Simulation summary

* PaCa2N3 (space group Immm, orthorhombic): DFT-r2SCAN r²SCAN energy gap without spin-orbit interaction 1.69 eV
* TiCrLaO6 (space group P-31c, trigonal): r2SCAN+U Curie temperature TC 36 K, MFA critical temperature Tc 45 K, Curie-Weiss temperature θCW 45 K, width of the magnon spectrum 31 meV, spin stiffness D 117 meV Å², exchange stiffness 0.41 pJ/m
* GaHfIr2 (space group P4/mmm, tetragonal): DFT-r2SCAN (ρλ)_max (worst transport axis) 36.3 ×10⁻¹⁶ Ω m²
* Bi2LaO4Cl (space group P4/mmm, tetragonal): DFT-r2SCAN mean Bader atomic volume of lanthanum 17.5 Å^3, mean Bader atomic volume of bismuth 20.5 Å^3, mean Bader atomic volume of oxygen 13.8 Å^3, mean Bader atomic volume of chlorine 29.6 Å^3